Computed values

Formula  Space group  Method  Remark  Wavenumber of the lowest-lying optical phonon at the Brillouin zone centre (negative if imaginary) [1/cm]
BaReO3  P63/mmc  SevenNet-l3i5 (machine-learned potential)  doubtful: it relaxed to a cell whose proportions differ from the given one's by over 8%  -42.21